Crystal	Space group	Functional	Calculated band-gap energy [eV]
RhCoP	F-43m, cubic	HSE06 hybrid DFT	0.00